{"formula": "bare (100) face of TiN", "case": "tricarbonyl(1,3-cyclohexadiene)ruthenium adsorbed on a full inhibitor layer of ethanol (bound by EtOH → C2H5O* + ½ H2; 6.7 per nm²), less one molecule per cell,, A = 1.78 nm² per cell", "xc": "r2SCAN+rVV10", "nearest molecule-to-inhibitor H-H distance [Å]": 2.20, "height of the precursor's Ru relative to the undisturbed layer's topmost non-H atom [Å]": 2.0, "Bader net charge of the adsorbate [e]": -0.01}
{"formula": "clean W(110)", "case": "tetrakis(ethylmethylamido)hafnium adsorbed on a full inhibitor layer of aniline (bound by aniline → C6H6N* + ½ H2; 2.7 per nm²), A = 1.48 nm² per cell", "xc": "r2SCAN+rVV10", "nearest molecule-to-inhibitor H-H distance [Å]": 2.15, "height of the precursor's Hf relative to the undisturbed layer's topmost non-H atom [Å]": 2.1, "Bader net charge of the adsorbate [e]": -0.01}
{"formula": "bare Ru(0001)", "case": "bis(cyclopentadienyl)ruthenium adsorbed on a full inhibitor layer of ethanol (bound by EtOH → C2H5O* + ½ H2; 5.7 per nm²), 1.57 nm² cell", "xc": "r2SCAN+rVV10", "nearest molecule-to-inhibitor H-H distance [Å]": 2.16, "height of the precursor's Ru relative to the undisturbed layer's topmost non-H atom [Å]": 2.8, "Bader net charge of the adsorbate [e]": 0.00}
{"formula": "bare Cu(111)", "case": "(tert-butylimido)tris(dimethylamido)tantalum adsorbed on a full inhibitor layer of aniline (bound by aniline → C6H6N* + ½ H2; 5.4 per nm²), less one molecule per cell,, 1.48 nm² cell", "xc": "r2SCAN+rVV10", "nearest molecule-to-inhibitor H-H distance [Å]": 2.15, "height of the precursor's Ta relative to the undisturbed layer's topmost non-H atom [Å]": 4.1, "Bader net charge of the adsorbate [e]": 0.00}